{"formula": "Nb dopant on the Hf site at the 180° (010) domain wall in orthorhombic Pca2_1 HfO2", "case": "tetragonal order retained and polar layers in registry across the DW, defect charge +1, site (0, 0, 0) of the nonpolar reference cell, 1 defect/53 Å² of DW, DW propagation by intra-tetrahedral O displacement", "xc": "HSE06 on r2SCAN+rVV10 geometries", "remark": "not checked against measurements; uncorrected for its images' field, which can attract the wall", "domain-wall step barrier through the defect, easier direction [eV]": 0.329, "barrier to the wall stepping through the defect in the less favorable direction [eV]": 0.384, "overall DW propagation barrier across the defect site (easier direction) [eV]": 0.507, "largest overall uphill energy for the domain wall to get past the defect, harder of the two directions [eV]": 0.508}
{"formula": "Be_Al at the 180° (11-20) domain wall in wurtzite AlN", "case": "armchair inversion domain wall, charge state q = -1, areal defect density 1/(107 Å²), flat-wall motion", "xc": "PBEsol on r2SCAN+rVV10 geometries", "remark": "not checked against measurements; uncorrected for its images' field, which can attract the wall", "domain-wall step barrier through the defect, easier direction [eV]": 1.790, "barrier to the wall stepping through the defect in the less favorable direction [eV]": 1.790, "overall DW propagation barrier across the defect site (easier direction) [eV]": 1.990, "largest overall uphill energy for the domain wall to get past the defect, harder of the two directions [eV]": 2.002}
{"formula": "N dopant on the O site at the 180° (110) domain wall in orthorhombic Pca2_1 Hf0.5Zr0.5O2", "case": "with the tetragonal pattern reversed and the polar layers in register, cations ordered in planes that alternate along c, charge -1, defect at (0.25, 0.25, 0.25) of the non-polar parent's cell, 4-fold O site, one defect per 74 Å² of wall, wall moving with oxygen crossing the cation plane", "xc": "PBEsol on r2SCAN+rVV10 geometries", "remark": "not checked against measurements; depends on the cell's width; uncorrected for its images' field, which can attract the wall", "domain-wall step barrier through the defect, easier direction [eV]": 0.119, "barrier to the wall stepping through the defect in the less favorable direction [eV]": 0.318, "overall DW propagation barrier across the defect site (easier direction) [eV]": 0.406, "largest overall uphill energy for the domain wall to get past the defect, harder of the two directions [eV]": 0.430}
{"formula": "H in place of O at the 180° domain wall on (010) in polar orthorhombic (Pca21) HfO2", "case": "with the tetragonal pattern kept and the polar layers in register, charge +1, defect at (0.25, 0.75, 0.25) of the non-polar parent's cell, 3-fold O site, one defect per 53 Å² of wall, wall moving with oxygen staying in its cation tetrahedron", "xc": "HSE06 on r2SCAN+rVV10 geometries", "remark": "not checked against measurements; uncorrected for its images' field, which can attract the wall", "domain-wall step barrier through the defect, easier direction [eV]": 0.136, "barrier to the wall stepping through the defect in the less favorable direction [eV]": 0.136, "overall DW propagation barrier across the defect site (easier direction) [eV]": 0.300, "largest overall uphill energy for the domain wall to get past the defect, harder of the two directions [eV]": 0.306}
{"formula": "magnesium–oxygen vacancy pair (Mg on the Ti site) located at the 180° (100) domain boundary in tetragonal BaTiO3", "case": "epitaxially strained to SrTiO3 along a and b, q = 0, defect sites (0.5, 0.5, 0.5) and (0.5, 0.5, 0) in the nonpolar reference cell, 1 complex per 65 Å² of DW, DW constrained to migrate as a flat plane", "xc": "LDA on r2SCAN+rVV10 geometries", "remark": "not checked against measurements; the defect partly reverses its neighbours; may not be converged with the cell's length", "domain-wall step barrier through the defect, easier direction [eV]": 0.150, "barrier to the wall stepping through the defect in the less favorable direction [eV]": 0.156, "overall DW propagation barrier across the defect site (easier direction) [eV]": 0.380, "largest overall uphill energy for the domain wall to get past the defect, harder of the two directions [eV]": 0.418}
{"formula": "aluminum vacancy located in the (10-10) 180° domain wall of wurtzite-structure AlN", "case": "zigzag inversion domain boundary (IDB*), charge state q = -3, one defect per 93 Å² of wall, planar wall motion", "xc": "r2SCAN on r2SCAN+rVV10 geometries", "remark": "not checked against measurements; uncorrected for its images' field, which can attract the wall", "domain-wall step barrier through the defect, easier direction [eV]": 1.609, "barrier to the wall stepping through the defect in the less favorable direction [eV]": 2.594, "overall DW propagation barrier across the defect site (easier direction) [eV]": 3.786, "largest overall uphill energy for the domain wall to get past the defect, harder of the two directions [eV]": 3.952}
{"formula": "Si_Hf–V_O complex at the 180° (010) domain wall in orthorhombic Pca2_1 HfO2", "case": "Pbca-type DW (tetragonal-mode reversal, no polar-layer shift), charge state 0, complex at (0, 0, 0) and (0.25, -0.25, -0.25) of the nonpolar parent, 3-coordinate O site, 53 Å² of DW per complex, DW migration with O crossing the cation plane", "xc": "LDA on r2SCAN+rVV10 geometries", "remark": "not checked against measurements; the defect partly reverses its neighbours; a lower path may be missing", "domain-wall step barrier through the defect, easier direction [eV]": 0.403, "barrier to the wall stepping through the defect in the less favorable direction [eV]": 0.877, "overall DW propagation barrier across the defect site (easier direction) [eV]": 1.275, "largest overall uphill energy for the domain wall to get past the defect, harder of the two directions [eV]": 1.385}
{"formula": "oxygen vacancy located in the (10-10) 180° domain wall of wurtzite-structure ZnO", "case": "zigzag inversion domain boundary (IDB*), charge state q = 0, one defect per 101 Å² of wall, planar wall motion", "xc": "PBEsol on r2SCAN+rVV10 geometries", "remark": "not checked against measurements", "domain-wall step barrier through the defect, easier direction [eV]": 1.385, "barrier to the wall stepping through the defect in the less favorable direction [eV]": 1.410, "overall DW propagation barrier across the defect site (easier direction) [eV]": 1.547, "largest overall uphill energy for the domain wall to get past the defect, harder of the two directions [eV]": 1.548, "energy barrier for moving the defect-free domain wall over the same wall area [eV]": 1.460}
{"formula": "Zr in place of Hf at the 180° domain wall on (100) in polar orthorhombic (Pca21) Hf0.5Zr0.5O2", "case": "with the tetragonal pattern kept and the polar layers in register, cations ordered in planes that alternate along c, charge 0, defect at (0, 0, 0) of the non-polar parent's cell, one defect per 51 Å² of wall, wall moving with oxygen staying in its cation tetrahedron", "xc": "r2SCAN+rVV10", "remark": "not checked against measurements; the fixed cell favours places midway through a step; depends on the cell's width", "domain-wall step barrier through the defect, easier direction [eV]": 0.226, "barrier to the wall stepping through the defect in the less favorable direction [eV]": 0.226, "overall DW propagation barrier across the defect site (easier direction) [eV]": 0.289, "largest overall uphill energy for the domain wall to get past the defect, harder of the two directions [eV]": 0.289}
{"formula": "In_Al at the 180° (10-10) domain wall in wurtzite AlN", "case": "zigzag inversion domain boundary (IDB*), charge state q = 0, one defect per 185 Å² of wall, planar wall motion", "xc": "PBEsol on r2SCAN+rVV10 geometries", "remark": "not checked against measurements", "domain-wall step barrier through the defect, easier direction [eV]": 5.680, "barrier to the wall stepping through the defect in the less favorable direction [eV]": 5.767, "overall DW propagation barrier across the defect site (easier direction) [eV]": 5.832, "largest overall uphill energy for the domain wall to get past the defect, harder of the two directions [eV]": 5.837, "energy barrier for moving the defect-free domain wall over the same wall area [eV]": 5.594}
{"formula": "Mg dopant on the Hf site at the 180° (010) domain wall in orthorhombic Pca2_1 HfO2", "case": "opposite tetragonal-mode signs in the two domains, no polar-layer offset (locally Pbca), q = -2, defect at nonpolar parent coordinates (0, 0, 0), 53 Å² of DW per defect, DW motion with O crossing the cation plane", "xc": "LDA on r2SCAN+rVV10 geometries", "remark": "not checked against measurements; uncorrected for its images' field, which can attract the wall", "domain-wall step barrier through the defect, easier direction [eV]": 0.929, "barrier to the wall stepping through the defect in the less favorable direction [eV]": 0.991, "overall DW propagation barrier across the defect site (easier direction) [eV]": 0.972, "largest overall uphill energy for the domain wall to get past the defect, harder of the two directions [eV]": 1.004}
{"formula": "O vacancy at the 180° domain boundary on the (010) plane in polar Pca2₁ HfO2", "case": "3-coordinate O site, defect at (0.25, 0.75, 0.25) of the nonpolar prototype cell, charge state +2, one per 53 Å² of a Pbca-type wall that reverses the tetragonal pattern, keeps polar-layer registry and moves with O crossing the cation plane", "xc": "HSE06 on r2SCAN+rVV10 geometries", "remark": "not checked against measurements; uncorrected for its images' field, which can attract the wall", "domain-wall step barrier through the defect, easier direction [eV]": 1.111, "barrier to the wall stepping through the defect in the less favorable direction [eV]": 1.187, "overall DW propagation barrier across the defect site (easier direction) [eV]": 1.252, "largest overall uphill energy for the domain wall to get past the defect, harder of the two directions [eV]": 1.255}